interstitial O in non-crystalline InGaZnO₄, charge -2, as an oxide ion, with O bonded to Ga at 1.84 Å, Zn at 1.90 Å, In at 2.10 Å by r²SCAN (remark: a learned potential made the glass) -> harmonic wavenumber of the highest localised defect vibration (host immobilised) 651 cm⁻¹, Bader effective charge of that O -1.29 e
fluorine incorporated in place of oxygen in an amorphous oxide of In, Ga and Zn in the atomic ratio 4:1:1, charge +1, as a fluoride ion, with F bonded to In at 2.18 Å, Zn at 2.21 Å, Ga at 2.27 Å, In at 2.42 Å by r²SCAN (remark: a learned potential made the glass) -> harmonic wavenumber of the highest localised defect vibration (host immobilised) 355 cm⁻¹, Bader effective charge of that F -0.81 e
Cl on O's site in amorphous Ga-Zn oxide (Ga:Zn = 2:1), charge -1, as a chloride ion, with two electrons trapped near it, with Cl bonded to Ga at 2.18 Å by r²SCAN (remark: a learned potential made the glass) -> harmonic wavenumber of the highest localised defect vibration (host immobilised) 348 cm⁻¹, Bader effective charge of that Cl -0.65 e
oxygen interstitial defect in a-In-Ga-O, In/Ga = 1/2, charge -2, as an oxide ion, with O bonded to Ga at 1.88 Å, In at 2.06 Å, In at 2.06 Å by r²SCAN (remark: a learned potential made the glass) -> harmonic wavenumber of the highest localised defect vibration (host immobilised) 657 cm⁻¹, Bader effective charge of that O -1.27 e
O interstitial in amorphous In-Ga-Zn-O (In:Ga:Zn = 2:1:3), charge -2, as an oxide ion, with O bonded to Zn at 1.94 Å, In at 2.16 Å, In at 2.18 Å, In at 2.45 Å by r²SCAN (remark: a learned potential made the glass) -> harmonic wavenumber of the highest localised defect vibration (host immobilised) 541 cm⁻¹, Bader effective charge of that O -1.28 e
chlorine incorporated in place of oxygen in an amorphous oxide of In, Ga and Zn in the atomic ratio 3:2:1, charge -1, as a chloride ion, with two electrons trapped near it, with Cl bonded to Zn at 2.25 Å, Ga at 2.35 Å, In at 2.68 Å by r²SCAN (remark: a learned potential made the glass) -> harmonic wavenumber of the highest localised defect vibration (host immobilised) 288 cm⁻¹, Bader effective charge of that Cl -0.64 e
Cl-doped amorphous In-Ga-O (one Cl_O, In:Ga = 2:1), charge +1, as a chloride ion, with Cl bonded to Ga at 2.30 Å, Ga at 2.63 Å, In at 2.64 Å, In at 2.78 Å by r²SCAN (remark: a learned potential made the glass) -> harmonic wavenumber of the highest localised defect vibration (host immobilised) 264 cm⁻¹, Bader effective charge of that Cl -0.63 e
one added water molecule (whole or as two hydroxyls) in amorphous In-Zn oxide (In:Zn = 1:1), charge 0, as two hydroxyls, with O bonded to In at 2.12 Å, Zn at 2.16 Å, Zn at 2.29 Å, and O bonded to Zn at 2.04 Å, In at 2.29 Å, In at 2.33 Å by r²SCAN (remark: a learned potential made the glass) -> harmonic wavenumber of the highest localised defect vibration (host immobilised) 3682 cm⁻¹, average Bader effective charge of the O in question -1.27 e
water molecule taken up intact or as two OH groups by an amorphous oxide of indium, gallium and zinc in the atomic ratio 3:1:1, charge 0, as a whole molecule, with O bonded to In at 2.33 Å, In at 2.59 Å by r²SCAN (remark: a learned potential made the glass) -> harmonic wavenumber of the highest localised defect vibration (host immobilised) 3047 cm⁻¹, Bader effective charge of that O -1.30 e
oxygen interstitial defect in a-In-Zn-O, In/Zn = 1/3, charge -2, as an oxide ion, with O bonded to Zn at 1.91 Å, Zn at 2.01 Å, In at 2.05 Å, In at 2.10 Å by r²SCAN (remark: a learned potential made the glass) -> harmonic wavenumber of the highest localised defect vibration (host immobilised) 658 cm⁻¹, Bader effective charge of that O -1.28 e
substitutional fluorine impurity (F_O) in amorphous In₂O₃, charge -1, as a fluoride ion, with two electrons trapped near it, with F bonded to In at 2.13 Å, In at 2.41 Å by r²SCAN (remark: a learned potential made the glass; the ion has left its site, so it's more like an interstitial near a neutral vacancy; in a larger cell the conduction band may take its electrons) -> harmonic wavenumber of the highest localised defect vibration (host immobilised) 368 cm⁻¹, Bader effective charge of that F -0.79 e
Cl interstitial in amorphous In-Ga-Zn-O (In:Ga:Zn = 4:2:3), charge -1, as a chloride ion, with Cl bonded to Zn at 2.39 Å, Zn at 2.44 Å, Zn at 2.54 Å by r²SCAN (remark: a learned potential made the glass) -> harmonic wavenumber of the highest localised defect vibration (host immobilised) 266 cm⁻¹, Bader effective charge of that Cl -0.68 e
N on O's site in amorphous In-Zn oxide (In:Zn = 1:2), charge -1, as a nitride ion, with N bonded to Zn at 1.90 Å, Zn at 2.00 Å, Zn at 2.00 Å, Zn at 2.03 Å, Zn at 2.05 Å by r²SCAN (remark: a learned potential made the glass) -> harmonic wavenumber of the highest localised defect vibration (host immobilised) 624 cm⁻¹, Bader effective charge of that N -1.53 e
F interstitial in amorphous In-Ga-Zn-O (In:Ga:Zn = 1:3:2), Q = -1, fluoride ion, CN = 3, r(Zn–F) = 1.97/2.03/2.15 Å by r²SCAN (remark: a learned potential made the glass) -> harmonic wavenumber of the highest localised defect vibration (host immobilised) 434 cm⁻¹, Bader effective charge of that F -0.80 e
N on O's site in amorphous In-Ga-Zn oxide (In:Ga:Zn = 2:1:2), charge -1, as a nitride ion, with N bonded to Ga at 1.90 Å, Zn at 1.92 Å, Zn at 1.97 Å, Zn at 1.97 Å by r²SCAN (remark: a learned potential made the glass) -> harmonic wavenumber of the highest localised defect vibration (host immobilised) 680 cm⁻¹, Bader effective charge of that N -1.51 e
Cl interstitial in amorphous In-Ga-Zn-O (In:Ga:Zn = 2:1:1), charge -1, as a chloride ion, with Cl bonded to In at 2.58 Å, In at 2.65 Å by r²SCAN (remark: a learned potential made the glass) -> harmonic wavenumber of the highest localised defect vibration (host immobilised) 205 cm⁻¹, Bader effective charge of that Cl -0.65 e